Formula  Case  Functional  Remark  Isotropic HFCC of titanium-47 [MHz]  Axial component of the ⁴⁷Ti hyperfine tensor, (A∥ − a_iso)/2 [MHz]
anatase TiO2  cobalt dopant on a titanium site, charge 0, spin 1/2, about C2v symmetry, nucleus: Ti with 6 O at 1.92 to 2.00 Å, 3.03 Å from the atom with the most spin, mean of 2 alike  HSE06  hardly checked against measurements for such a metal; a lower, rearranged state exists  -2.89  -0.35